Computed values

Compound, Space group, Case, Theory, Remark, Result
surface reaction RhH(CO)4(ads) → RhH(CO)3(ads) + CO(ads) on Rh(111) at an initial CO coverage of 7.9 nm⁻², -, supercell area of 1.01 nm², harmonic transition-state theory on rev-vdW-DF2, "this method missed its lab check on clean surfaces' barriers; the saddle has no imaginary mode on a rigid slab; may be too fast, as any rise to the separated fragments isn't counted", "log₁₀ of the reaction probability per gas-surface collision at 300 °C, without blocking by the layer 0.0"
amorphous phase of GeSe, -, "reaction Ge-Ge + H2S → Ge-SH + H-Ge of one molecule with one Ge-Ge bond, scission of a representative 2.72 Å Ge–Ge bond, attacked end attached to 2 Se and 1 Ge, leaving end to 2 Se and 2 Ge at 114°, 115° and 127° relative to the scissile bond", transition-state theory on r2SCAN+rVV10, not checked against measurements; a learned potential made the glass; other bonds change too; may be several orders of magnitude too high; includes a lasting rearrangement of the glass; no tunnelling or back reaction, "decadic logarithm of the rate in s⁻¹, normalised per bond, with the dissolved molecules in equilibrium with 1 bar of gas at 25 °C -15.3"
4H-SiC, P63mc, "P on C's site next to Sc on Si's site, in its lowest form at each charge", HSE06, not checked against measurements, transition level ε(+/0) measured from the VBM 0.34 eV; rate of change with pressure of ET − EV for the (+1/0) level 4 meV/GPa; pressure derivative of the (+1/0) level depth below the conduction-band minimum -1 meV/GPa
sinoite (Si2N2O), -, "nickel-on-silicon substitution, charge 0, spin 2, about C1 symmetry, nucleus: Ni with 1 O at 1.77 Å and 3 N at 1.84 to 1.90 Å, part of the defect and with the most spin", DD-PBE0 on HSE06 geometries, not checked against measurements, NQCC of ⁶¹Ni -21.5 MHz
cubic Y2O3, -, "pair made of a germanium-on-yttrium substitution and a vacant oxygen site, charge 0, spin 1/2, on the Y site with 6 O at a mean 2.28 Å, about C1 symmetry, nucleus: Y with 5 O at 2.17 to 2.31 Å, 3.71 Å from the atom with the most spin", PBEsol on HSE06 geometries, this charge is never the stable one; the isotropic part lacks core polarization, ⁸⁹Y isotropic hyperfine coupling constant -27.9 MHz; anisotropic ⁸⁹Y hyperfine parameter b (A∥ = a + 2b) -2.90 MHz
clean (10-10) surface of GaN, -, "Ta atom (bonded to 5 Cl, and to 2 N of the surface) of intact adsorbed TaCl5, surface coverage 1.01 nm⁻²", r2SCAN on r2SCAN+rVV10 geometries, "partly dissociated, with a bond stretched by over 18%; less sure, as electrons probably drifted into a level that the hole pulls down", "Bader atomic charge q(Ta) in the core-hole final state, hole charge counted 2.13 e; ΔN_Bader of the adsorbate (core-hole state minus ground state, overestimates charge transfer) 0.72"
"Al/P co-substituted HfO2 (monoclinic, P21/c) with cation fractions of 9.38% and 9.38%, respectively", -, "stress-free, Hf26Al3P3O64 SQS supercell, one configuration", HSE06 on r2SCAN+rVV10 geometries, not checked against measurements, theoretical band-gap energy (counting any defect levels) 5.60 eV
cadmium-doped wurtzite ZnS (25% of cation sites), -, "σ = 0, Zn36Cd12S48 SQS (one configuration), homogeneous P reversal, wurtzite → h-BN-like → inverted wurtzite", HSE06 on r2SCAN+rVV10 geometries, -, theoretical band-gap energy (at the transition state) 2.50 eV
product complex of the gas-phase ligand exchange Rh(C2H4)2(acac) + Si2H6 → RhH(C2H4)2 + CH3C(O)CHC(CH3)OSiH2SiH3, -, singlet; acac: acetylacetonate, ωB97X-D3(BJ), -, Rh–O separation for the bond that undergoes scission in the reaction 3.41 angstrom; Mayer bond order of the Rh–O bond broken in the reaction 0.00; Si–H separation for the bond that undergoes scission in the reaction 3.16 angstrom; Mayer bond order of the Si–H bond broken in the reaction 0.00; distance between the Rh and H atoms that become bonded in the reaction 1.61 angstrom; Rh-H MBO (bond formed on reaction) 0.87
W(110) (clean surface), -, "O atom (in CH3O; bonded to C, and to W of the surface) of reacted Si(nPr)(OMe)3 (split into C5H13O2Si (on W) and CH3O (on W)), surface coverage 0.67 nm⁻²", r2SCAN ΔSCF on r2SCAN+rVV10 geometries, not checked against measurements; other products may be lower, "core-level O 1s binding-energy shift (relative to O bonded to C and Si in gaseous Si(nPr)(OMe)3, after adding the adsorbate-free surface's work function) -1.87 eV; initial-state part of the O 1s shift (relative to O bonded to C and Si in gaseous Si(nPr)(OMe)3, after adding the adsorbate-free surface's work function) 1.65 eV; final-state (screening) part of the O 1s shift (relative to O bonded to C and Si in gaseous Si(nPr)(OMe)3, after adding the adsorbate-free surface's work function) -3.52 eV"
Al0.75Sc0.25N in the sodium chloride structure with Ti occupying 8.33% of the cation positions and C occupying 8.33% of the anion positions, -, "stress-free, Al32Sc12Ti4C4N44 SQS supercell, one configuration", LDA, not checked against measurements, lattice constant a 4.165 angstrom
clean (100) surface of TiN, -, "C atom (in CO; bonded to O, and to Ti of the surface) of the adsorbed product of the step W(CO)6 → W(CO)5* + CO*, surface coverage 0.86 nm⁻²", r2SCAN+rVV10, the program warned about the relaxation's electronic state; the product may have lower forms, carbon–oxygen bond length 1.13 angstrom; C–Ti bond length to the surface 2.18 angstrom; height h above the top non-H atom of the adsorbate-free slab 2.1 angstrom
Mg on Hf's site in a stack of amorphous HfO2 and amorphous SiO2 between TiN(001) electrodes with 1.7 more O per nm², -, "2.5 Å from the electrode's outer plane at interface 1 (with the amorphous HfO2), at a site bonded to 1 N + 6 O, 8.6×10¹³ per cm²", HSE06, one site in one model; only its sign was checked against measurements, Δφbn (positive if EWF rises) 0.32 eV
amorphous In-Zn-O with In:Zn = 1:1, -, "O atom (bonded to 2 In and 2 Zn; 3.27 Å from the defect) (the higher in coupling of 2 such) at an O vacancy with one H 4.2 Å away (charge +1; as H on metal; the missing O was bonded to 3 In and 1 Zn; the metals nearest to the vacant site are In at 2.0 Å, In at 2.3 Å, In at 2.5 Å, Zn at 2.6 Å and Zn at 2.6 Å)", r2SCAN, such values missed their lab check; a learned potential made the glass, C_Q(¹⁷O) 2.63 MHz; asymmetry parameter η of the electric field gradient tensor 0.33
rhombohedral LaAlO3, -, "scandium-on-aluminum substitution, spin magnetic moments of 1 and 0 μB in charge states +1 and 0, respectively", HSE06, -, transition level ε(+/0) measured from the VBM 0.12 eV; transition level ε(+/0) measured down from the CBM 5.34 eV
Ni at the (11-23)[1-100] symmetric tilt grain boundary in hcp Ru, -, one solute atom per 0.83 nm², RPBE, only its sign in r2SCAN was checked against measurements, "ΔW_sep per solute atom (Rice-Wang), solute at the most stable site of either fracture surface, negative for embrittlement -0.54 eV"
h-BN, P63/mmc, "Al on B's site next to Be on B's site, at the measured lattice, charge +1, spin 1, about C1 symmetry, nucleus: B with 3 N at 1.42 to 1.44 Å, 3.18 Å from the atom with the most spin", PBEsol on HSE06 geometries, -, a_iso(¹¹B) -5.44 MHz; ¹¹B anisotropic hyperfine constant b (A∥ = a + 2b) -0.99 MHz; e²qQ/h for ¹¹B 3.55 MHz; atomic spin population (Voronoi partitioning) -0.002 electrons
SiH3SiH2SiH2 adsorbed on Co/Si-terminated CoSi(100) precovered with 13.7 Si per nm², -, 1.17 nm² cell, rev-vdW-DF2, -, shortest bond from adsorbate Si to surface Si 2.35 angstrom; intra-adsorbate Si–H bond length 1.50 angstrom; internal Si-Si bond length of the adsorbate 2.35 angstrom
Ge(110) surface with all other sites capped by H, -, "band of the bend of GeH bonded to three Ge (4 modes per cell) at the reacting site after the step B2H6(g) → BH3* + BH3(g) (at two bonded surface atoms (bare Ge and bare Ge)), 1.4 nm² surface cell", r2SCAN+rVV10, the product may have lower forms, minimum harmonic wavenumber among the band's modes 562 cm⁻¹; position of the band's highest-lying mode in the harmonic approximation 587 cm⁻¹
aqueous cleavage of the Si-Si bond of SiF3-SiH2CH3 (a cluster model of carbon-doped silicon) by water, -, "3 further explicit waters, in pure water, a second alternative to the lowest path found, associative path", DLPNO-CCSD(T)/CBS//B3LYP-D4 plus ωB97M-V/SMD solvation, this method missed its lab check; a structure keeps a stray imaginary mode, Δ‡G at 25 °C (greatest increase from the reactants or any preceding local minimum) 155.5 kJ mol⁻¹
ordered inverse spinel Zn2SnO4, P4_122, "arsenic-on-tin substitution, Δμi = 0 for all elements, relative to the elemental phases", rev-vdW-DF2 with HSE06 band edges, not checked against measurements, defect formation energy at mid-gap 0.64 eV; lowest-formation-energy charge state at midgap 1 e
HCl adsorbed on H-precovered (7.8 nm⁻²) Si-terminated NiSi2(111), -, supercell area of 1.15 nm², rev-vdW-DF2, this method missed its lab check on clean surfaces, adsorption energy E_ads (negative = bound) -0.15 eV; weakening of adsorption relative to the clean surface (positive if weaker) 0.04 eV
germanium (space group Fd-3m) substitutionally doped with oxygen to 6.8×10²⁰ atoms/cm³ (1.56 atomic percent), -, "periodic array of neutral dopants, at the undoped r2SCAN lattice, site symmetry mm2", r2SCAN, "another form is close in energy, and other methods may prefer it", mean Δa/a0 (free cell) -0.265 %; dopant-induced linear strain normalized to dopant density -3.88 Å^3
corundum (Al2O3), -, "pair made of a hafnium-on-aluminum substitution and a lanthanum-on-aluminum substitution, lowest formation energy configuration for each q", r2SCAN, the supercell may bias an open shell's anisotropy; not checked against measurements, "min eig(Pij), elastic dipole tensor, q = -1, EF − E_VBM = 0 (positive for expansion) 37.2 eV; elastic dipole tensor, middle principal component, q = -1, EF at VBM, positive if the defect expands the lattice 57.8 eV; most positive principal value of the elastic dipole tensor for charge state -1, Fermi level pinned at the VBM (positive for an expansive defect) 67.0 eV"
an O vacancy in amorphous Sn-Zn oxide (Sn:Zn = 1:1), -, mean over sites, HSE06, "a learned potential made the glass; not checked against measurements; the RPA puts such levels lower in energy; some of its traps are shallow in r2SCAN, and may ionise in a larger cell", "transition level ε(2+/0) measured down from the CBM 0.01 eV; trap depth below EC of the (+2/0) level, after any downhill migration hop in each charge state -0.24 eV; ε(+2/0) referenced downward from E_CBM, both charge states constrained to one site 0.16 eV"
m-HfO2, -, "pair made of a titanium-on-hafnium substitution and an yttrium-on-hafnium substitution, lowest formation energy configuration for each q", HSE06, the pair may not be bound; not checked against measurements, transition level ε(-/2-) measured from the VBM 4.06 eV; rate of change with pressure of ET − EV for the (-1/-2) level 21 meV/GPa; pressure derivative of the (-1/-2) level depth below the conduction-band minimum -20 meV/GPa
"Se-doped InSb (F-43m, 9.0×10²⁰ cm⁻³, 6.25% of Sb sites substituted)", -, "without spin-orbit coupling, r2SCAN+rVV10 cell size and shape kept as before doping, periodically spaced neutral dopants", HSE06 on r2SCAN geometries, not checked against measurements, free-electron-to-donor ratio n/ND 1; theoretical host Eg without dopants 0.315 eV
otherwise uncovered (10-10) surface of InN, -, "reaction Ga(CH3)3(g) + NH2* → NH(Ga(CH3)2)* + CH4(g) (exchange with a surface group; the two bonds swap partners) at a surface In atom, adjacent N-H group, surface supercell of 1.61 nm²", r2SCAN+rVV10, not checked against measurements; a barrierless path may exist; a higher saddle may lie on the way; a lower path may exist; the surface rearranged as it relaxed, "energy barrier measured from the adsorbed state 2.38 eV; energy of the transition state above the separated reactants 0.36 eV; Eb,rev referenced to the adsorbed products 1.62 eV"
"initially bare Cu(100), after adsorbing 11.8 F per nm²", -, 1.01 nm² cell, r2SCAN+rVV10, "a rebuilt layer, which a real surface needn't reach; from a provisional projection", "mean ICOHP of the intact Cu–Cu back bonds before modification, for surface Cu bonded to 3 F of the added atoms -0.91 eV; final-state average ICOHP of the unbroken back bonds to Cu of surface Cu atoms having 3 added F neighbors -0.72 eV"
aqueous reaction between HF and SiF3-C(SiH3)3 (a cluster analogue of SiC or SiCO) that breaks the Si–C linkage, -, "associative pathway, 3 additional explicit waters, etchant concentration 1 mol/L", ωB97M-V/C-PCM//B3LYP-D4, this method missed its lab check, "Gibbs energy change ΔG for forming the prereaction complex from the separated reactants at 25 °C 38.5 kJ mol⁻¹; free energy of TS1 (Si–F formation with H transfer) relative to the isolated reactants at 25 °C 43.1 kJ mol⁻¹; Gibbs free energy change for forming the intermediate adduct from the separated reactants at 25 °C 25.7 kJ mol⁻¹; ΔG of TS2 vs. separated reactants (Si–C cleavage + H transfer, 25 °C) 143.7 kJ mol⁻¹; G_rel of the product complex (25 °C, reference: infinitely separated reactants) -43.9 kJ mol⁻¹"
the product complex of the gas-phase ligand exchange GeCl2(CH3)2 + Al(CH3)3 → GeCl(CH3)3 + Al(CH3)2Cl, -, singlet, PW6B95-D3(BJ)//ωB97X-D3(BJ), not checked against measurements, H − H(separated reactants) at 298 K -141.1 kJ mol⁻¹
"Si(100)-p(2×2) buckled-dimer surface, adsorbate-free", -, "reaction AlCl3 → AlCl2* + Cl* (dissociative adsorption), cell area 1.18 nm²", r2SCAN+rVV10, not checked against measurements, "E(pre-reaction complex) − E(surface) − E(gas-phase reactant) -2.21 eV; energy change on forming the product from the separated reactants -2.08 eV; reaction energy from infinitely separated reactants to the product, best site found -2.30 eV"